indium gallium platinum oxide (In6Ga2PtO8) (space group Fm-3m, #225), substitutional Cd impurity at the In site, 1-in-12 replacement by r²SCAN+rVV10 → total spin moment m_s of the cell 1 μB, maximum local spin moment 0.065 μB
AlGa4P3As2 (space group R3m, #160), substitutional Cd impurity at the Ga site (site 1 of 4), 1-in-16 replacement by vdW-DF-cx (remark: doubtful: the moment doesn't fit the electron count, so bands are partly filled on this k-mesh) → total spin moment m_s of the cell 0.555 μB, maximum local spin moment 0.127 μB
2H-zinc sulfide, substitutional Cr impurity at the Zn site, doped with 5.56% chromium by r2SCAN → total spin moment m_s of the cell 4 μB, maximum local spin moment 3.470 μB
barium iridium oxide (BaIrO5) (space group P-1, #2), substitutional Ni impurity at the Ir site, 1-in-4 replacement by HSEsol → total spin moment m_s of the cell 3 μB, maximum local spin moment 0.883 μB
ZnCrSF5 (space group P1, #1), neutral interstitial O atom, simulation box of 32 atoms by r2SCAN → total spin moment m_s of the cell 12 μB, maximum local spin moment 2.541 μB
potassium lanthanum tantalum oxide (KLa2TaO6) (space group R3, #146), substitutional Mo impurity at the Ta site, 1-in-4 replacement by r2SCAN → total spin moment m_s of the cell 1 μB, maximum local spin moment 0.567 μB
cesium potassium silver antimonide (CsKAgSb) (space group P2_1/m, #11), neutral Sb self-interstitial, simulation box of 32 atoms by BEEF-vdW → total spin moment m_s of the cell 1 μB, maximum local spin moment 0.141 μB
TeSe2, substitutional P impurity at the Se site in a sheet, 1-in-24 replacement by PBEsol (remark: doubtful: the moment doesn't fit the electron count, so bands are partly filled on this k-mesh) → total spin moment m_s of the cell 0.845 μB, maximum local spin moment 0.036 μB